aqueous half-reaction [Ru(C2H8N2)(H2O)4]³⁺ + e⁻ ⇌ [Ru(C2H8N2)(H2O)4]²⁺, ligand, in any protonation state: ethylenediamine by PBE0-D3(BJ)/SMD//B3LYP-D4 with 12 explicit outer waters (remark: the method's mean absolute error on like measurements is 0.19 V) -> standard reduction potential vs SHE 0.03 V
aqueous half-reaction [CoF4(H2O)2]⁻ + e⁻ ⇌ [CoF4(H2O)2]²⁻ by r²SCAN-D4/SMD//B3LYP-D4 with 12 explicit outer waters (remark: the method's mean absolute error on like measurements is 0.30 V) -> standard reduction potential vs SHE 0.72 V
half-reaction [VO(OH)(H2O)4]⁺(aq) + H⁺(aq) + e⁻ → [V(OH)2(H2O)4]⁺(aq) by ωB97M-V/SMD//B3LYP-D4 with no outer waters (remark: this method missed its lab check; the method's mean absolute error on like measurements is 0.49 V) -> standard reduction potential vs SHE 0.61 V
aqueous half-reaction [MoOF3(OH)(H2O)] + H⁺ + e⁻ ⇌ [MoOF3(H2O)2] by PBE0-D3(BJ)/SMD//B3LYP-D4 with 12 explicit outer waters (remark: the method's mean absolute error on like measurements is 0.19 V; a species often fell apart among outer waters) -> standard reduction potential vs SHE 1.02 V
aqueous half-reaction [MnO3(OH)] + H⁺ + e⁻ ⇌ [MnO2(OH)2] by ωB97M-V/C-PCM//B3LYP-D4 with no outer waters (remark: the same calculation in ωB97M-V/SMD missed its lab check) -> standard reduction potential vs SHE 2.00 V
aqueous half-reaction [RuOF4(H2O)] + 2 H⁺ + 2 e⁻ ⇌ [RuF4(H2O)2] by r²SCAN-D4/SMD//B3LYP-D4 with no outer waters (remark: the same calculation in ωB97M-V/SMD missed its lab check; the method's mean absolute error on like measurements is 0.26 V) -> standard reduction potential vs SHE 1.34 V
the aqueous half-reaction [Ge(OH)4] + 2 H⁺ + 2 e⁻ ⇌ [Ge(OH)2(H2O)] + H2O by PBE0-D3(BJ)/SMD//B3LYP-D4 with 12 explicit outer waters (remark: the method's mean absolute error on like measurements is 0.19 V) -> standard reduction potential vs SHE -0.29 V
the aqueous half-reaction [SnCl2(OH)3(H2O)]⁻ + 2 H⁺ + 2 e⁻ ⇌ [SnCl2(OH)]⁻ + 3 H2O by DLPNO-CCSD(T)/CBS//B3LYP-D4 plus ωB97M-V/SMD solvation with no outer waters (remark: the same calculation in ωB97M-V/SMD missed its lab check; the method's mean absolute error on like measurements is 0.29 V) -> standard reduction potential vs SHE 0.37 V